Calculated properties

crystal, space group, system, method, result
Bi3S3O2, I4/mmm, (001)-plane biaxial strain: +1.6%, r²SCAN+D4, E_strain 6.442 meV/atom; average in-plane stress (tensile positive) 3.061 GPa
LiAuCa, Imm2, at a pressure of 3 GPa, DFT-PBEsol, lowest ω_opt(Γ) (< 0 if imaginary) 55.25 cm^-1